DFT results

a-SiO2 surface at a coverage of 4.1 OH/nm², band of the umbrella of CH3 bonded to N (one mode per cell) at the reacting site after the step O-H* + (O)2Hf(NEtMe)2* → (O)3Hf(NEtMe)* + HNEtMe (earlier: Hf(NEtMe)4 binds at O-H and loses NEtMe as HNEtMe, then the grafted group loses NEtMe as HNEtMe to another O-H), 1.5 nm² surface cell | rev-vdW-DF2 (remark: such values missed their lab check in r2SCAN+rVV10; one small patch, and a learned potential made the glass; the product may have lower forms) | harmonic wavenumber 1401 cm-1